Within PET-OMat-S (machine-learned potential), In5AlAs6 in Cm (+1.5% uniaxial strain along [100]) is found to have an E_strained − E_unstrained of 1.668 meV atom⁻¹ and an applied uniaxial stress (σ > 0 for tension) of 1.198 GPa.
zinc-blende AlP (at 6 GPa) was studied in RPBE+D3, where its static dielectric constant ε_0 equals 10. Measurements on AlP (F-43m) at ambient pressure find a static permittivity of 9.8 (300 K).
Within SevenNet-0 (machine-learned potential), In2GaAlSb4 in Cm is found to have a lowest zone-centre optic mode frequency (negative when imaginary) of 41.12 1/cm.
Within PBE, Ge2Si2TaTi in C2, monoclinic is found to have a DOS within ~0.2 eV of E_F of 0.301 states/eV per atom.
Bi2LiNbO6 in Pm, monoclinic was studied in PBEsol, where its formation energy equals -1.9 eV atom⁻¹.
ordered Ge0.75Si0.25 in C2/m, monoclinic (-1.6% biaxial strain in the (100) plane) was studied in GFN1-xTB (tight binding) (remark: without LO-TO splitting), where its highest phonon wavenumber at q = 0 (without LO–TO splitting) equals 405 1/cm.
Ge2PdPt3Si2 in Pm, monoclinic (+0.8% uniaxial strain along [001]) was studied in LDA, where its calculated VBM–CBM gap equals 0.0 eV.
Within PBE0@PBE, Ga4NP3 in P-4m2 (+2.25% shear strain between [100] and [001]) is found to have a calculated smallest valence-to-conduction band gap at the same k-point of 1.905 eV.